DFT results

At the PBE level, Sn5Si9 (space group R3m, No. 160) shows a V/N of 25.5 Å^3/atom.
At the PBE level, ordered Sc0.5Al0.5N (space group P4/mmm, No. 123) shows a compression modulus of 213 GPa.
According to rev-vdW-DF2, PbSe (space group Cmcm) (+2.4% uniaxial strain along [100]) has a lowest ω_opt(Γ) (< 0 if imaginary) of 26.63 1/cm.
According to r2SCAN+rVV10, HfCdBr6 (space group R3, No. 146) (remark: doubtful: it includes the strain energy of another functional's geometry) has a formation energy per atom of -1.61 eV atom⁻¹.